{"compound": "Pb6Te3SeBr4", "space_group": "P1", "method": "optPBE-vdW", "remark": "doubtful: it includes the strain energy of another functional's geometry", "formation energy referenced to the C2/m phases of Pb3Te2Br2 and Pb3Se2Br2 [meV/atom]": 3.930}
{"compound": "W2Mo3Se10", "system": "P substituting for Se (site 2 of 5) in a sheet, 1 in 20", "method": "HISS", "remark": "doubtful: the result may have an error that comes from the set-up or the analysis", "maximum spin magnetic moment on a single atom [μB]": 0.316}
{"compound": "sodium sulfite", "space_group": "P-3", "system": "neutral O_i, 36-site supercell", "method": "HSE06", "computed largest E_g near the Fermi energy [eV]": 6.620, "computed HOMO-LUMO gap [eV]": 6.620}
{"compound": "HfNb2IrO8", "space_group": "Cmmm", "system": "neutral O_i, 24-site supercell", "method": "optB88-vdW", "density of states N(E) averaged over approximately E_F ± 0.4 eV [states/eV per atom]": 0.093}
{"compound": "TaMo3CN", "space_group": "Imm2", "method": "PBEsol", "density of states N(E) averaged over approximately E_F ± 0.2 eV [states/eV per atom]": 0.404}
{"compound": "Ag4Zn3", "space_group": "I4/mmm", "method": "HSE06", "density of states N(E) averaged over approximately E_F ± 0.2 eV [states/eV per atom]": 0.204}
{"compound": "Ta3Nb4C3N4", "space_group": "P3m1", "system": "O_N (site 2 of 4), x_O = 8.33%", "method": "r²SCAN", "unit cell dimension a [Å]": 2.990, "unit cell dimension c [Å]": 20.11, "⟨d⟩ from the doped site to its 6 NNs [Å]": 2.285, "ΔV/V (per-atom volumes) [%]": 0.079}
{"compound": "Hf2ZrNbS8", "space_group": "Pm", "system": "two-dimensional structure, 1 layer thick", "method": "HSE06+D3(BJ)", "density of states N(E) averaged over approximately E_F ± 0.2 eV [states/eV per atom]": 0.209}